First-principles data

r²SCAN with HSE06 band edges run on tungsten(VI) oxide (space group #113), tantalum atom occupying a tungsten lattice site, in the growth environment that most promotes this defect (remark: The perfect crystal gains by a distortion that a defect or a carrier set off in another calculation, so it is probably unstable at 0 K, and these numbers are for the undistorted form) finished: formation energy with Fermi level in mid gap = 1.14 eV